Calculated properties

crystal, space group, system, method, result, experiment
lutetium yttrium oxide (Lu3YO6), R3, -, HSE06 hybrid DFT, calculated electronic band gap 5.96 eV, -
wurtzite LiBr, P63mc, -, "r2SCAN, of the electrons alone, at long wavelengths", linear birefringence 0.009; index of refraction (n) 1.629, "LiBr (Fm-3m): refractive index 1.784 (at 589 nm, 298 K)"
Ba2RhCd intermetallic, P21/m, -, r2SCAN meta-GGA, heat of formation -0.28 eV/atom, -
C15 GdCo2, -, (210) facet, r2SCAN meta-GGA, surface energy 1.56 J m-2, -